Calculated properties

MgVSi2O6 (C2/c) / r²SCAN+U / effective mass mn* for electrons 17° away from [101]: 0.50 m_0 / electron mass transverse to that direction: 0.47 m_0
K2MoI2Cl4 (C2/m) / HSE06 / theoretical bandgap energy: 1.3 eV
intermetallic PdCu12Au3 (P4/mmm) / r²SCAN / average Pd Bader charge: -0.40 e / average Cu Bader charge: 0.18 e / average Au Bader charge: -0.58 e
CoRuGa2 (P4/mmm) / r²SCAN / first-neighbor distance r(Co–Ga): 2.55 Å / first-neighbor distance r(Ru–Ga): 2.55 Å